Calculated properties

When SnGeSi2O8 (C2, no. 5) is calculated with PBEsol, the energy of mixing from GeSiO4 and SnSiO4 in the C2221 structure is 0.574 meV/atom.

When ordered Si0.25Ge0.75 (P3m1, no. 156) is calculated with PBE, the formation energy is 0.04 eV/atom.

When TiWO4 (Pc, no. 7) is calculated with r2SCAN, the volume is 10.1 Å³/atom.

When Te3Se5 (Pm-3m, no. 221) is calculated with PBEsol, the volume is 25.2 Å³/atom.